DFT results

[HSE06] Nb₃Lu₂Na₃O₁₂ (space group Ia-3d): mean atomic volume = 15 Å³ per atom
[r²SCAN+rVV10] CuBa₂O₂Cl (space group P6₃mc): ΔEf = -2.4 eV atom⁻¹
[RPBE against the same mixture] Ti₄O₅ (space group I4/m), compare: mixture: RPBE energy relative to the mixture of competing phases = 51 meV per atom
[r²SCAN] AlB2-type LuB₂ (space group P6/mmm): calculated bandgap = 0.0 eV
[r²SCAN] TiZrBa₂O₆ (space group Fm-3m): net magnetic moment μ = 0.0 μ_B/atom
[r²SCAN+rVV10] Rh₄Mn₃As (space group Im-3m): site magnetic moment (max.) = 3.91 Bohr magnetons, saturation magnetization = 1.48 T, unsigned degree of spin polarisation at EF = 91 %, energy of the lowest non-ferromagnetic order relative to the ferromagnetic state = 20 meV per magnetic atom
[r²SCAN] Cs2RbIrO6 (space group Fm-3m): calculated direct gap Eg^dir = 0.77 eV
[r²SCAN+rVV10] LiH₅TeO₆ (space group P1): density ρ = 3.69 g/cm^3, formation energy with respect to competing phases = 27 meV per atom, cohesion energy = 3.76 eV atom⁻¹